Computed values

* tetragonal Ba2LuCu3O6 (P4/mmm): r²SCAN calculated band gap 0.2 eV